Simulation summary

formula  space group  system  functional  remark  result
B1 tantalum(IV) carbide  -  monocrystalline, zero surface specularity, mean over crystallographic orientations  r2SCAN + a Boltzmann size-effect model  not checked against measurements; its bulk resistivity comes from a calculation that missed its lab check; the phonons aren't converged  square-wire resistivity at 295 K (5 nm wide) 34.6 μΩ cm; square-wire resistivity at 295 K (10 nm wide) 27.4 μΩ cm; square-wire resistivity at 295 K (20 nm wide) 24.0 μΩ cm; square-wire resistivity at 295 K (50 nm wide) 22.1 μΩ cm
CaZn2Al2  I4/mmm  (110) top surface, current along [1-10], single crystal with fully diffuse surfaces  r2SCAN + a Boltzmann size-effect model  not checked against measurements; its bulk resistivity comes from a calculation that missed its lab check  square-wire resistivity at 295 K (5 nm wide) 26.1 μΩ cm; square-wire resistivity at 295 K (10 nm wide) 16.9 μΩ cm; square-wire resistivity at 295 K (20 nm wide) 12.2 μΩ cm